First-principles data

Task: estimate the r²SCAN on r²SCAN+rVV10 geometries result for a surface Hf atom (bonded to 5 O, and to O and Cl of the adsorbate; 3.0 Å below the adsorbate-free surface's top heavy atom) beside reacted SOCl2 (split into ClO2S (with O from the slab, on Hf) and Cl (on Hf)) on a-HfO2 functionalized with OH at 6.7 groups/nm² (surface concentration Γ = 0.84 nm⁻²) (remark: one small patch, and a learned potential made the glass; other products may be lower).
Answer: Bader charge of Hf (ground state) 2.66 e and Bader charge of Hf (with the core hole, counting its charge) 2.78 e